First-principles data

1. clean Ir(111) surface, surface Ir atom (bonded to 9 Ir, and to I and Ti of the adsorbate; 0.1 Å above the adsorbate-free surface's top heavy atom; one of 2 alike) beside reacted TiI4 (split into I2Ti (on Ir) and 2 × I (on Ir)), coverage 0.98 per nm²: RPBE ΔSCF on r2SCAN+rVV10 geometries (remark: its lab check passed, but had no case like this; other products may be lower) EB(Ir 4f7/2) (EF = 0, calibrated to one experimental line) 60.49 eV, XPS chemical shift of Ir 4f7/2 from the substrate component -0.32 eV